compound & system & theory & result \\
\hline
the second transition state in the aqueous cleavage of the Si-O bond of Si-OH at a corner of the cage Si4O6, whose other corners bear H (a cluster model of SiO2) by HF2⁻ & 3 further explicit waters, etchant at 1 mol/L, associative path; at this point: Si-F forms and 3 H transfers & B3LYP-D4/C-PCM & Si-O bond distance (bond to the leaving group) 1.725 Å; magnitude of the imaginary vibrational frequency 165 cm-1; forming Si–F bond distance 2.188 Å; angle between the forming bond and the leaving-group bond 85 deg \\
second intermediate in the aqueous cleavage of the Si-O bond of Si(OH)3-OH by H3PO4 & 1 further explicit water, etchant at 1 mol/L, associative path; at this point: adduct & B3LYP-D4/C-PCM & Si-O bond distance (bond to the leaving group) 2.107 Å \\
first TS on the Si–O cleavage pathway for F⁻ attack on the SiO$_{2}$ model cluster Si(OSiH$_{3}$)F$_{2}$-OSiH$_{3}$ in aqueous solution & 4 further explicit waters, etchant at 1 mol/L, associative path; at this point: Si-F forms & B3LYP-D4/C-PCM & Si-O bond distance (bond to the leaving group) 1.610 Å; magnitude of the imaginary vibrational frequency 145 cm-1; forming Si–F bond distance 2.351 Å; angle between the forming bond and the leaving-group bond 81 deg \\
the fifth intermediate in the aqueous cleavage of the Si-O bond of Si(OSiH3)F2-OSiH3 (a cluster model of SiO2) by OH⁻ & 6 further explicit waters, etchant at 1 mol/L, associative path; at this point: adduct & B3LYP-D4/C-PCM & Si-O bond distance (bond to the leaving group) 1.913 Å \\
the second transition state in the aqueous cleavage of the Si-O bond of Si(OH)2-O in the ring Si(OH)2O(SiH2O)3 (a cluster model of SiO2) by F⁻ with NH4⁺ & 3 further explicit waters, etchant at 1 mol/L, its parts already together, associative path; at this point: Si-O breaks & B3LYP-D4/C-PCM & Si-O bond distance (bond to the leaving group) 2.327 Å; magnitude of the imaginary vibrational frequency 196 cm-1 \\
transition state in the aqueous cleavage of the Si-O bond of Si(CH3)(OH)2-OSiH3 (a cluster model of a low-k organosilicate) by water & 1 further explicit water, in pure water, direct path with no adduct; at this point: Si-O forms, Si-O breaks and 2 H transfers & B3LYP-D4/C-PCM & Si-O bond distance (bond to the leaving group) 1.858 Å; magnitude of the imaginary vibrational frequency 438 cm-1; forming Si–O bond distance 1.746 Å; angle between the forming bond and the leaving-group bond 85 deg \\
the intermediate in the aqueous cleavage of the Si-O bond of Si(OSiH3)2(OH)-OH (a cluster model of SiO2) by HF with HCl & 3 further explicit waters, etchant at 1 mol/L, its parts already together, associative path; at this point: adduct & B3LYP-D4/C-PCM & Si-O bond distance (bond to the leaving group) 1.877 Å; length of the new Si-F bond 1.709 Å; angle between the newly formed bond and the leaving-group bond 179 deg \\
transition state in the aqueous cleavage of the Si-O bond of Si(CH2CH2CF3)(CH3)2-OSiH3 (a cluster model of a silylated oxide or low-k film) by HF with H3O⁺ & 3 further explicit waters, etchant at 1 mol/L, its parts already together, direct path with no adduct; at this point: Si-F forms, Si-O breaks and 3 H transfers & B3LYP-D4/C-PCM & Si-O bond distance (bond to the leaving group) 1.891 Å; magnitude of the imaginary vibrational frequency 249 cm-1; forming Si–F bond distance 2.211 Å; angle between the forming bond and the leaving-group bond 179 deg \\